Relaxed structures from a DFT study of these cases:
- solid Hf(C9H16NO2)2(NEt2)2 (C9H16NO2 has SMILES COCCCN=C(C)C=C(C)[O-]); molecular crystal, hypothetical packing copied from the Zr analogue
- gaseous Hf(C9H16NO2)2(NEt2)2 (C9H16NO2 has SMILES COCCCN=C(C)C=C(C)[O-]); hypothetical packing copied from the Zr analogue

They can include metastable forms, forms that only their symmetry keeps from distorting, and reference structures, such as a clean host or a free molecule. Many lattices were held, and may come from another functional.

The crystal (HfC26H52N4O4), relaxed in rev-vdW-DF2 with the lattice free:
{"group": "C2/c", "cell": {"a": 20.512, "b": 9.682, "c": 17.293, "beta": 117.13}, "sites": [["C", "8f", 0.038, 0.176, 0.609], ["C", "8f", 0.0546, 0.0461, 0.8697], ["C", "8f", 0.0619, 0.4358, 0.3821], ["C", "8f", 0.066, 0.313, 0.1279], ["C", "8f", 0.0689, 0.4462, 0.1751], ["C", "8f", 0.0997, 0.4948, 0.9716], ["C", "8f", 0.1065, 0.0845, 0.6465], ["C", "8f", 0.1259, 0.0712, 0.9528], ["C", "8f", 0.1409, 0.4973, 0.7248], ["C", "8f", 0.1597, 0.3881, 0.7822], ["C", "8f", 0.179, 0.4625, 0.525], ["C", "8f", 0.2372, 0.3374, 0.8301], ["C", "8f", 0.2443, 0.2201, 0.3928], ["H", "8f", 0.0044, 0.1487, 0.5394], ["H", "8f", 0.0228, 0.3131, 0.0603], ["H", "8f", 0.0266, 0.0458, 0.3796], ["H", "8f", 0.0545, 0.2261, 0.1613], ["H", "8f", 0.0553, 0.2842, 0.6098], ["H", "8f", 0.0568, 0.3237, 0.3891], ["H", "8f", 0.0677, 0.0195, 0.8162], ["H", "8f", 0.0691, 0.4828, 0.5088], ["H", "8f", 0.092, 0.0257, 0.1409], ["H", "8f", 0.0967, 0.4487, 0.3493], ["H", "8f", 0.0979, 0.3818, 0.9616], ["H", "8f", 0.1142, 0.1056, 0.006], ["H", "8f", 0.1186, 0.2926, 0.128], ["H", "8f", 0.1389, 0.1025, 0.6111], ["H", "8f", 0.1405, 0.1081, 0.7158], ["H", "8f", 0.1585, 0.1516, 0.9413], ["H", "8f", 0.1587, 0.0243, 0.4746], ["H", "8f", 0.1853, 0.4524, 0.2174], ["H", "8f", 0.2053, 0.4735, 0.0848], ["H", "8f", 0.207, 0.2102, 0.4229], ["H", "8f", 0.2104, 0.4795, 0.4877], ["H", "8f", 0.2224, 0.1567, 0.3327], ["H", "8f", 0.2243, 0.0988, 0.1823], ["H", "8f", 0.2399, 0.23, 0.8101], ["H", "8f", 0.2457, 0.1649, 0.0995], ["H", "8f", 0.2461, 0.3288, 0.3755], ["Hf", "4e", 0, 0.3043, 0.75], ["N", "8f", 0.0055, 0.1653, 0.8438], ["N", "8f", 0.0092, 0.4976, 0.672], ["O", "8f", 0.1123, 0.3219, 0.7995], ["O", "8f", 0.1828, 0.3203, 0.5488]]}

A free molecule (26 C, 52 H, 1 Hf, 4 N and 4 O atoms), relaxed in rev-vdW-DF2:
87
pbc="F F F"
H -1.646 -3.461 2.189
H -1.379 3.82 -1.727
H -1.496 4.717 5.404
H -2.288 5.012 3.817
H -3.21 4.236 5.152
H -4.059 -4.057 -4.555
H -5.465 -3.206 -3.826
H -4.394 -4.219 -2.796
H -0.398 -4.566 -0.842
H -0.679 -5.124 0.84
H 0.965 -4.673 0.282
H 0.924 4.504 0.761
H 0.296 5.169 -0.781
H 1.882 4.336 -0.717
H -2.105 -0.567 4.05
H -2.665 -2.211 3.647
H -3.4 -0.796 2.864
H -3.041 2.889 -2.776
H -3.016 1.175 -3.268
H -3.816 1.652 -1.762
H 2.755 2.439 1.777
H 4.53 2.28 1.918
H 3.471 1.461 3.091
H 2.671 -3.012 1.284
H 3.081 -3.124 3.022
H 4.157 -2.253 1.903
H 2.789 2.364 -2.118
H 2.684 2.44 -3.903
H 3.813 1.307 -3.12
H 1.475 -2.941 -2.423
H 3.116 -3.188 -3.086
H 1.975 -2.108 -3.923
H 0.196 3.356 4.31
H -0.595 3.677 2.734
H -1.856 -3.159 -4.057
H -2.199 -3.346 -2.307
H 3.605 0.856 0.063
H 4.413 -0.115 1.302
H 1.271 -1.449 2.649
H 2.721 -0.671 3.292
H 0.731 1.211 -2.955
H 1.708 0.145 -3.969
H 3.13 -1.656 -1.092
H 3.737 -0.853 -2.548
H -2.291 1.07 2.528
H -1.282 1.784 1.267
H -3.115 -0.428 -1.702
H -1.971 -1.398 -0.77
H -0.278 0.904 4.039
H 0.739 1.542 2.732
H -1.655 -0.675 -3.744
H -0.472 -1.574 -2.773
O -1.859 3.009 4.248
O -3.665 -2.353 -3.404
O 0.329 -2.115 -0.105
O 0.82 1.979 -0.07
C -1.148 -2.647 1.661
C -0.948 2.896 -1.341
C -0.321 -2.994 0.612
C 0.207 3.007 -0.595
C -1.435 -1.316 2.113
C -1.653 1.683 -1.641
N 2.298 -0.274 1.246
N 1.828 -0.216 -1.876
N -0.88 -0.242 1.586
N -1.228 0.493 -1.264
C -2.224 4.312 4.674
C -4.428 -3.523 -3.658
C -0.108 -4.427 0.213
C 0.851 4.339 -0.326
C -2.451 -1.218 3.234
C -2.948 1.859 -2.41
C 3.572 1.746 2.031
C 3.103 -2.467 2.137
C 2.814 1.764 -3.041
C 2.316 -2.445 -2.93
C -0.582 2.99 3.608
C -2.287 -2.649 -3.17
C 3.521 0.518 1.112
C 2.31 -1.178 2.392
C 1.709 0.701 -3.006
C 2.821 -1.271 -2.081
C -1.273 1.073 2.11
C -2.048 -0.679 -1.602
C -0.276 1.575 3.162
C -1.548 -1.358 -2.883
Hf 0.746 -0.089 -0.114

A free molecule (26 C, 52 H, 1 Hf, 4 N and 4 O atoms), relaxed in rev-vdW-DF2:
87
pbc="F F F"
H -3.955 -0.751 -1.806
H 3.275 -2.241 1.93
H 3.639 -3.947 -4.956
H 3.748 -4.454 -3.235
H 2.65 -5.325 -4.361
H -4.897 -1.587 5.184
H -4.611 -3.299 4.717
H -5.246 -2.13 3.507
H -4.37 1.325 0.933
H -5.11 0.94 -0.655
H -4.108 2.411 -0.438
H 4.496 -0.77 -0.956
H 5.026 -1.31 0.671
H 4.754 0.427 0.321
H -1.512 -2.484 -3.56
H -3.216 -2.377 -3.046
H -2.068 -3.39 -2.144
H 1.928 -3.286 3.28
H 0.354 -2.606 3.77
H 0.44 -3.771 2.44
H 3.068 1.412 -2.299
H 3.49 3.081 -2.779
H 2.285 2.167 -3.717
H -2.058 3.251 -1.747
H -2.158 3.355 -3.532
H -0.904 4.261 -2.65
H 3.291 2.169 1.524
H 3.458 2.36 3.296
H 2.702 3.647 2.324
H -1.058 3.225 3.494
H -2.116 2.774 2.126
H -1.768 4.493 2.467
H 2.941 -1.718 -4.262
H 3.09 -2.24 -2.554
H -3.318 0.06 4.331
H -3.708 -0.479 2.666
H 1.983 3.038 -0.767
H 1.242 3.889 -2.131
H -1.142 1.188 -2.831
H 0.018 2.154 -3.749
H 1.593 0.797 2.749
H 0.981 2.237 3.567
H -0.463 3.646 0.491
H 0.597 4.198 1.796
H 0.078 -2.931 -2.037
H 1.168 -2.01 -0.998
H -1.299 -2.44 2.259
H -1.903 -1.223 1.132
H 0.488 -1.308 -3.916
H 1.492 -0.322 -2.834
H -0.935 -0.658 3.997
H -1.434 0.577 2.824
O 1.968 -3.497 -3.777
O -3.217 -1.997 4.004
O -1.878 1.035 0.056
O 2.14 0.115 -0.104
C -2.988 -0.469 -1.39
C 2.517 -1.603 1.475
C -2.969 0.6 -0.518
C 2.946 -0.702 0.522
C -1.86 -1.263 -1.785
C 1.164 -1.799 1.911
N 0.403 1.997 -1.663
N 0.529 2.099 1.494
N -0.629 -1.015 -1.383
N 0.154 -1.075 1.469
C 3.062 -4.342 -4.097
C -4.563 -2.259 4.37
C -4.221 1.351 -0.159
C 4.393 -0.596 0.128
C -2.181 -2.438 -2.688
C 0.962 -2.922 2.91
C 2.664 2.355 -2.699
C -1.466 3.315 -2.674
C 2.801 2.555 2.431
C -1.338 3.478 2.458
C 2.39 -2.181 -3.417
C -3.036 -0.66 3.534
C 1.56 2.886 -1.776
C -0.528 2.105 -2.782
C 1.435 1.881 2.617
C -0.129 3.406 1.516
C 0.444 -1.916 -1.825
C -1.195 -1.387 1.961
C 1.174 -1.355 -3.052
C -1.589 -0.471 3.127
Hf 0.169 0.743 -0.031
